Formula  Symmetry  Functional  Result
HfTi2Sn  P4/mmm  r²SCAN  interband ε2 (3 eV) 15; interband ε2 (5 eV) 10
NbMnPd6  P4/mmm  r²SCAN  absorption of a small sphere in water (400 to 700 nm) 8.9 μm²/μm³; absorption of a small sphere in water (700 to 1350 nm) 2.3 μm²/μm³
MnAu6In  C2/m  r²SCAN  bulk modulus 130 GPa
Al(HPO4)(H2PO4)·4H2O  #4  r2SCAN+rVV10  mean electron mass 0.50 m_e